Calculated properties

Task: estimate the DFT-r2SCAN result for Pt migration by the vacancy mechanism in TiSi (Pnma) (on Ti's site, paired with a vacancy of Ti, axes b < c < a).
Answer: Bader charge of Pt (at the transition state) -1.14 e, magnetic moment of Pt (at the transition state) 0 μB, relaxation volume (at the transition state) 4.0 Å³, shortest Pt-Si distance (at the transition state) 2.44 Å and shortest Pt-Ti distance (at the transition state) 3.06 Å

Task: estimate the DFT-r2SCAN result for platinum diffusing interstitially in Ir1 O2 (No. 136) (remark: a structure wasn't relaxed in its final electronic state).
Answer: Bader charge of Pt (in the lowest state) 0.69 e, magnetic moment of Pt (in the lowest state) 0 μB, relaxation volume (in the lowest state) 13.1 Å³, shortest Pt-O distance (in the lowest state) 1.95 Å and shortest Pt-Ir distance (in the lowest state) 2.45 Å

Task: estimate the DFT-r2SCAN result for an added Pt atom in WN (Pm-3m) (having taken the site of one W, which it pushed off).
Answer: Bader charge of Pt 0.39 e, magnetic moment of Pt 0 μB, relaxation volume 8.6 Å³ and shortest Pt-N distance 2.05 Å

Task: estimate the DFT-r2SCAN result for Pt migration by the vacancy mechanism in NiSi (Pnma) (starting from Pt on Si's site and a vacancy of Si, whose lowest pair has Pt moved to Ni's site, axes b < a < c).
Answer: Bader charge of Pt (at the transition state) -1.25 e, magnetic moment of Pt (at the transition state) 0 μB, relaxation volume (at the transition state) 1.7 Å³, shortest Pt-Si distance (at the transition state) 2.25 Å and shortest Pt-Ni distance (at the transition state) 2.51 Å

Task: estimate the r2SCAN on r2SCAN+rVV10 geometries result for a surface Pt atom (bonded to H and 9 Pt; level with the adsorbate-free surface's top heavy atom; one of 3 alike) beside adsorbed atomic H on bare Pt(111) slab (surface coverage 0.94 nm⁻²).
Answer: Bader charge of Pt (ground state) -0.03 e and Bader charge of Pt (with the core hole, counting its charge) 0.03 e

Q: What does DFT-r2SCAN give for Pt migration by the interstitial mechanism in Mo2C (Pbcn) (axes a < c < b)?
A: The Bader charge of Pt (in the lowest state) is -0.86 e, the magnetic moment of Pt (in the lowest state) is 0 μB, the relaxation volume (in the lowest state) is 18.9 Å³, the shortest Pt-C distance (in the lowest state) is 2.30 Å and the shortest Pt-Mo distance (in the lowest state) is 2.35 Å.